DFT results

LDA predicts that ScZn2 intermetallic (space group Imma, orthorhombic) (on the lattice of TmZn2) has a calculated band gap of 0.00 eV.

PBEsol predicts that InVO4 (space group Cmcm) (+1.5% shear strain between [010] and [001]) has a calculated band gap of 3.13 eV.